Computed values

r2SCAN meta-GGA predicts that F solute at a Σ27 [1-10](115) symmetric tilt GB in FCC Cu (solute swapped for a Cu atom 0.7 Å from the plane of the boundary, one per 1.00 nm² of boundary area) (remark: this method missed its lab check) has a ΔE_seg (bulk Cu substitutional reference, negative = exothermic segregation) of -0.37 eV.